Formula	Symmetry	System	Method	Near-Fermi-level density of states (DOS, window half-width ≈ 0.2 eV) [states/eV per atom]
Al3PdMg3Ge2	#189	(10-10) surface plane, t_film = 17.5 Å	DFT-r2SCAN	0.265
Pt2B	Fddd	(010) surface, 10.7 Å film	DFT-HSE06	0.261
CoTeI	#59	2D slab, layer count 2	r2SCAN+rVV10	0.326
Hf3Te2	#139	-	r2SCAN+D3(BJ)	0.435